DFT results

Formula & System & Functional & Remark & Quadrupole coupling constant C$_{Q}$(²⁷Al) [MHz] \\
\hline
AlN & Ti replacing Al, charge 0, spin 1/2, about Cs symmetry, nucleus: Al with 4 N at 1.87 to 1.90 Å, 3.13 Å from the atom with the most spin, mean of 2 alike & DD-PBE0 on HSE06 geometries & the sign means little, as η is near 1 & -1.71 \\